DFT results

RbBiClF3 (C2/m) / r²SCAN / valence-band separation E_v1 − E_v2: 0.02 eV
trigonal BiCaI6Rb (P312) / r²SCAN+rVV10 / valence-band separation E_v1 − E_v2: 0.01 eV
tetragonal AlGaHgS4 (I-4) / r²SCAN / valence-band separation E_v1 − E_v2: 0.00 eV
monoclinic C16H20O3S (Cc) / r²SCAN+rVV10 / valence-band separation E_v1 − E_v2: 0.00 eV
monoclinic C8H2Br4S2 (C2/c) / r²SCAN+rVV10 / valence-band separation E_v1 − E_v2: 0.00 eV
monoclinic AuCsPS2Se (C2/m) / r²SCAN+rVV10 / valence-band separation E_v1 − E_v2: 0.09 eV
orthorhombic AgSe2Y (P212121) / r²SCAN / valence-band separation E_v1 − E_v2: 0.26 eV
C8H4K2O4 (P21/c) / r²SCAN+rVV10 / valence-band separation E_v1 − E_v2: 0.00 eV